Simulation summary

AlNbO4 (Cmmm) / r2SCAN / directional harmonic mean hole mass ⟨1/mh*⟩⁻¹ 1.636 m_0
Sc4Ta4Sn3Ge (I4mm) / PBEsol (remark: without LO-TO splitting) / highest-frequency Γ mode without LO–TO splitting 257 cm⁻¹
Ca5Se4Te (I4/m), -3% biaxial strain in the (001) plane, other dimensions held / MN15-L / calculated lowest direct bandgap 2.735 eV
K2AgSb (No. 63), -0.75% [100] uniaxial strain / PET-OMat-S+D3(BJ) (machine-learned potential) / strain energy 0.221 meV atom⁻¹ / uniaxial stress σ (positive in tension) -0.294 GPa